amorphous HfO2 on amorphous InGaZn4O7, O vacancy (charge +2; 2.7 Å into the amorphous InGaZn4O7 from the interface; nearest its centre are Zn at 2.0 Å, Zn at 2.1 Å and O at 2.4 Å) in a stack | PBEsol on HSE06 geometries (remark: atoms' shifts narrowly missed their lab check; one small model of the interface; includes a wider rearrangement of the stack) | defect-induced Zn 2p BE shift in the initial-state approximation (one atom, 2.7 Å from the defect center) 0.58 eV | defect-induced Ga 2p BE shift in the initial-state approximation (one atom, 2.8 Å from the defect center) 0.28 eV | initial-state contribution to the defect-induced O 1s binding-energy shift ΔE<sub>B</sub> of an individual atom 2.9 Å from the defect center (algebraically lower of 2 distinct shifts at that distance) 0.19 eV | defect-induced chemical shift of the oxygen 1s binding energy (initial state, one atom, higher-valued of 2 environments at 2.9 Å from the defect centre) 0.64 eV | defect-induced O 1s BE shift in the initial-state approximation (one atom, 3.0 Å from the defect center) -0.30 eV | defect-induced Zn 2p BE shift in the initial-state approximation (one atom, 3.1 Å from the defect center) 0.32 eV